DFT results

We ran r2SCAN+rVV10 on MoPt [Pmma] and found that its crystal cohesive energy is 6.42 eV atom⁻¹.